First-principles data

ordered Ga0.5Al0.5Sb (I-42d, tetragonal), substitutional B on the Al site (B_Al), 1 out of 10
functional: PBEsol
substitution energy: 1.65 eV

digallium pentatelluride (I4/m, tetragonal), substitutional Pt on the Ga site (Pt_Ga), 1 out of 8
functional: r2SCAN
substitution energy: 1.77 eV

AgCu5P (P4/mmm, tetragonal), neutral Cu vacancy (V_Cu) (12-fold site), relative to the pure elements, supercell of 28 atoms
functional: PBEsol
formation energy: 1.04 eV

Mn6Fe6Pt2CoNi (I4mm, tetragonal)
functional: r2SCAN
magnetic moment: 2.69 μB per atom